Relaxed structures from a DFT study of the etch step *GaF + F2(g) → *GaF-F + F (on 1 As), where F is shared with Ga (F2 splitting its F-F bond; once the site has reacted with 1 F2) on bare GaAs(110)

They can include metastable forms, forms that only their symmetry keeps from distorting, and reference structures, such as a clean host or a free molecule. Many lattices were held, and may come from another functional. Learned potentials proposed many of the starting structures, and made any amorphous part.

A slab (30 As, 4 F and 30 Ga atoms), relaxed in r2SCAN+rVV10 with the first 24 atoms held:
64
Lattice="11.9803 0 0 0 11.2952 0 0 0 25" pbc="T T F"
As 1.997 1.584 6
As 5.99 1.583 6.001
As 9.984 1.584 6
As 1.997 7.231 6
As 5.99 7.231 6
As 9.984 7.231 6
Ga 0 0.397 6.671
Ga 3.993 0.396 6.671
Ga 7.987 0.396 6.671
Ga 0 6.044 6.671
Ga 3.993 6.044 6.671
Ga 7.987 6.044 6.671
Ga 1.996 2.787 8.159
Ga 5.99 2.787 8.159
Ga 9.984 2.787 8.159
As 0 4.211 8.239
As 3.993 4.21 8.239
As 7.987 4.21 8.239
Ga 1.997 8.434 8.158
Ga 5.99 8.434 8.159
Ga 9.984 8.434 8.158
As 0 9.858 8.238
As 3.993 9.858 8.238
As 7.987 9.858 8.238
Ga 11.958 0.006 10.226
As 1.99 1.429 10.224
As 5.993 1.372 10.177
As 9.967 1.435 10.244
Ga 4.042 5.68 10.208
Ga 11.958 5.654 10.22
As 2.001 7.054 10.211
As 9.979 7.096 10.243
Ga 7.995 5.641 10.259
As 6.01 7.13 10.275
Ga 3.965 11.269 10.288
Ga 8 11.257 10.251
As 4.077 4.172 12.134
Ga 6.064 2.72 12.199
As 0.023 4.162 12.166
As 8.034 4.182 12.25
Ga 1.977 8.545 12.162
As 11.953 9.936 12.226
Ga 2.069 2.765 12.295
Ga 9.993 8.463 12.31
As 7.971 9.876 12.293
Ga 10.02 2.709 12.379
Ga 5.919 8.491 12.384
As 3.941 9.972 12.383
Ga 4.274 5.874 13.789
Ga 11.747 5.889 13.793
Ga 7.976 6.014 13.817
Ga 8.106 0.442 13.867
Ga 0.146 0.317 14.037
As 2.02 6.867 14.046
As 5.908 1.386 14.258
As 1.948 1.894 14.514
As 9.95 7.258 14.513
Ga 3.111 11.097 14.508
As 10.079 1.565 14.58
As 6.033 7.259 14.562
F 1.304 10.29 14.97
F 6.38 2.808 15.259
F 2.076 7.752 15.556
F 4.046 10.272 15.761

A slab (30 As, 4 F and 30 Ga atoms), relaxed in r2SCAN+rVV10 with the first 24 atoms held:
64
Lattice="11.9803 0 0 0 11.2952 0 0 0 25" pbc="T T F"
As 1.997 1.584 6
As 5.99 1.583 6.001
As 9.984 1.584 6
As 1.997 7.231 6
As 5.99 7.231 6
As 9.984 7.231 6
Ga 0 0.397 6.671
Ga 3.993 0.396 6.671
Ga 7.987 0.396 6.671
Ga 0 6.044 6.671
Ga 3.993 6.044 6.671
Ga 7.987 6.044 6.671
Ga 1.996 2.787 8.159
Ga 5.99 2.787 8.159
Ga 9.984 2.787 8.159
As 0 4.211 8.239
As 3.993 4.21 8.239
As 7.987 4.21 8.239
Ga 1.997 8.434 8.158
Ga 5.99 8.434 8.159
Ga 9.984 8.434 8.158
As 0 9.858 8.238
As 3.993 9.858 8.238
As 7.987 9.858 8.238
As 2.004 1.425 10.222
As 5.976 1.383 10.176
As 9.984 1.406 10.229
Ga 11.974 5.648 10.235
Ga 4.004 5.679 10.21
As 1.996 7.08 10.224
Ga 0.013 11.292 10.223
Ga 7.989 11.275 10.238
Ga 7.999 5.65 10.255
As 5.997 7.114 10.269
As 9.986 7.098 10.251
Ga 3.967 11.25 10.287
Ga 5.967 2.833 12.125
As 0.013 4.192 12.211
As 3.997 4.244 12.176
As 0.012 9.843 12.172
As 7.979 9.84 12.247
Ga 2.033 2.788 12.269
Ga 10.016 2.754 12.28
As 7.998 4.184 12.276
Ga 2.021 8.398 12.316
Ga 10.001 8.421 12.359
Ga 5.917 8.458 12.385
As 3.949 9.943 12.364
Ga 7.877 0.396 13.755
Ga 0.017 6.013 13.799
Ga 4.009 6.023 13.805
Ga 7.967 6.049 13.826
Ga 0.535 0.021 13.991
As 5.725 1.379 14.082
As 1.927 1.869 14.497
As 2.008 7.185 14.479
As 5.982 7.227 14.52
As 9.996 7.201 14.496
Ga 3.448 11.243 14.476
As 9.635 1.808 14.586
F 10.791 0.278 14.902
F 1.593 10.174 15.024
F 6.138 2.623 15.302
F 4.238 10.436 15.841

A slab (30 As, 4 F and 30 Ga atoms), relaxed in r2SCAN+rVV10 with the first 24 atoms held:
64
Lattice="11.9803 0 0 0 11.2952 0 0 0 25" pbc="T T F"
As 1.997 1.584 6
As 5.99 1.583 6.001
As 9.984 1.584 6
As 1.997 7.231 6
As 5.99 7.231 6
As 9.984 7.231 6
Ga 0 0.397 6.671
Ga 3.993 0.396 6.671
Ga 7.987 0.396 6.671
Ga 0 6.044 6.671
Ga 3.993 6.044 6.671
Ga 7.987 6.044 6.671
Ga 1.996 2.787 8.159
Ga 5.99 2.787 8.159
Ga 9.984 2.787 8.159
As 0 4.211 8.239
As 3.993 4.21 8.239
As 7.987 4.21 8.239
Ga 1.997 8.434 8.158
Ga 5.99 8.434 8.159
Ga 9.984 8.434 8.158
As 0 9.858 8.238
As 3.993 9.858 8.238
As 7.987 9.858 8.238
Ga 8 0 10.227
As 1.995 1.437 10.238
As 5.981 1.403 10.192
As 9.989 1.433 10.238
Ga -0.001 5.64 10.241
Ga 3.983 5.652 10.243
Ga 7.987 5.655 10.237
As 1.989 7.088 10.237
As 5.985 7.091 10.247
As 9.989 7.083 10.232
Ga 0.006 11.287 10.246
Ga 3.969 11.281 10.247
Ga 5.976 2.849 12.16
As 0.008 4.203 12.235
As 7.99 4.218 12.238
As 7.989 9.837 12.207
Ga 2 2.756 12.332
Ga 9.985 2.792 12.306
As 3.97 4.229 12.256
Ga 2.017 8.437 12.319
Ga 5.951 8.436 12.34
Ga 10.003 8.425 12.311
As 0.01 9.869 12.254
As 3.99 9.905 12.253
Ga 8.179 0.322 13.803
Ga 0.014 0.409 13.836
Ga 11.977 6.046 13.798
Ga 3.985 6.066 13.848
Ga 7.96 6.058 13.809
As 5.953 1.297 14.08
Ga 3.731 0.052 14.225
As 10.019 1.635 14.519
As 1.948 1.652 14.522
As 1.974 7.249 14.486
As 9.975 7.231 14.471
As 5.986 7.257 14.506
F 6.127 2.486 15.388
F 3.936 10.286 15.65
F 3.881 8.406 17.05
F 3.836 7.214 17.814

A slab (30 As, 4 F and 30 Ga atoms), relaxed in r2SCAN+rVV10 with the first 24 atoms held:
64
Lattice="11.9803 0 0 0 11.2952 0 0 0 25" pbc="T T F"
As 1.997 1.584 6
As 5.99 1.583 6.001
As 9.984 1.584 6
As 1.997 7.231 6
As 5.99 7.231 6
As 9.984 7.231 6
Ga 0 0.397 6.671
Ga 3.993 0.396 6.671
Ga 7.987 0.396 6.671
Ga 0 6.044 6.671
Ga 3.993 6.044 6.671
Ga 7.987 6.044 6.671
Ga 1.996 2.787 8.159
Ga 5.99 2.787 8.159
Ga 9.984 2.787 8.159
As 0 4.211 8.239
As 3.993 4.21 8.239
As 7.987 4.21 8.239
Ga 1.997 8.434 8.158
Ga 5.99 8.434 8.159
Ga 9.984 8.434 8.158
As 0 9.858 8.238
As 3.993 9.858 8.238
As 7.987 9.858 8.238
Ga 8.002 0 10.227
As 1.993 1.437 10.237
As 5.983 1.403 10.194
As 9.989 1.434 10.24
Ga 0.001 5.637 10.245
Ga 3.984 5.652 10.241
Ga 7.986 5.653 10.239
As 1.988 7.087 10.238
As 5.986 7.09 10.246
As 9.99 7.081 10.233
Ga 0.005 11.287 10.247
Ga 3.969 11.284 10.244
Ga 5.975 2.845 12.169
As 0.01 4.2 12.24
As 3.967 4.222 12.249
As 7.988 4.216 12.243
As 7.989 9.834 12.205
As 3.988 9.907 12.244
Ga 1.999 2.746 12.338
Ga 9.984 2.792 12.309
Ga 2.019 8.439 12.317
Ga 5.946 8.439 12.336
Ga 10.004 8.426 12.31
As 0.01 9.87 12.256
Ga 8.178 0.317 13.803
Ga 0.017 0.409 13.84
Ga 0 6.048 13.8
Ga 3.983 6.067 13.824
Ga 7.958 6.061 13.81
As 5.944 1.277 14.082
Ga 3.725 0.017 14.241
As 1.956 1.641 14.529
As 10.017 1.631 14.52
As 9.975 7.23 14.469
As 1.982 7.251 14.485
As 5.979 7.258 14.499
F 6.115 2.461 15.404
F 3.905 10.185 15.61
F 4.514 1.543 17.093
F 3.558 0.902 17.9

A slab (30 As, 4 F and 30 Ga atoms), relaxed in r2SCAN+rVV10 with the first 24 atoms held:
64
Lattice="11.9803 0 0 0 11.2952 0 0 0 25" pbc="T T F"
As 1.997 1.584 6
As 5.99 1.583 6.001
As 9.984 1.584 6
As 1.997 7.231 6
As 5.99 7.231 6
As 9.984 7.231 6
Ga 0 0.397 6.671
Ga 3.993 0.396 6.671
Ga 7.987 0.396 6.671
Ga 0 6.044 6.671
Ga 3.993 6.044 6.671
Ga 7.987 6.044 6.671
Ga 1.996 2.787 8.159
Ga 5.99 2.787 8.159
Ga 9.984 2.787 8.159
As 0 4.211 8.239
As 3.993 4.21 8.239
As 7.987 4.21 8.239
Ga 1.997 8.434 8.158
Ga 5.99 8.434 8.159
Ga 9.984 8.434 8.158
As 0 9.858 8.238
As 3.993 9.858 8.238
As 7.987 9.858 8.238
As 1.99 1.438 10.246
As 5.994 1.391 10.182
As 9.987 1.428 10.232
Ga 11.968 5.637 10.237
Ga 4.009 5.654 10.23
Ga 7.993 5.653 10.238
As 1.995 7.06 10.208
As 9.988 7.087 10.245
Ga 8.01 11.276 10.244
As 5.998 7.098 10.256
Ga 0.001 11.28 10.26
Ga 3.971 11.285 10.253
Ga 5.999 2.827 12.151
As 0.008 4.155 12.206
As 3.964 4.175 12.204
As 8.004 4.214 12.228
Ga 1.986 8.552 12.155
Ga 9.974 2.731 12.332
Ga 5.962 8.461 12.338
Ga 10.047 8.45 12.315
As 4.001 9.929 12.28
As 8.009 9.853 12.262
As 11.978 9.948 12.291
Ga 1.989 2.661 12.413
Ga 4.253 5.922 13.819
Ga 11.736 5.911 13.813
Ga 7.987 6.036 13.815
Ga 8.2 0.37 13.866
As 5.948 1.309 14.084
As 2 6.927 14.062
Ga 3.731 0.043 14.309
Ga 11.975 0.171 14.276
As 10.034 1.679 14.539
As 6.043 7.288 14.549
As 9.942 7.281 14.535
As 1.949 1.623 14.592
F 6.091 2.553 15.348
F 1.996 7.974 15.463
F 11.795 10.211 15.541
F 4.11 10.193 15.617
